DFT results

Formula & Theory & Remark & Reaction energy (each species adsorbed separately) [eV] \\
\hline
splitting of chemisorbed Ru(C2H5) into a ruthenium adatom and adsorbed C2H5 on Ru(10-15) & optB88-vdW//rev-vdW-DF2 & this method puts whole depositions too far uphill & 0.04 \\
MoO2Cl2* + B* → MoO2Cl* + BCl* on Mo(321) & RPBE//rev-vdW-DF2 & this method puts whole depositions too far uphill & 0.07 \\